Simulation summary

GGA-PBEsol run on La4YSn3 (No. 140), (101)-oriented surface, 11.1 Å thick finished: work function = 3.1 eV
BLYP run on Mg2Si (No. 129), (100)-oriented surface, 6.2 Å thick finished: work function = 3.1 eV